Computed values

compound	space group	functional	V/N [Å3/atom]
Sn$_4$Sb$_3$	Cmmm	r²SCAN+rVV10	29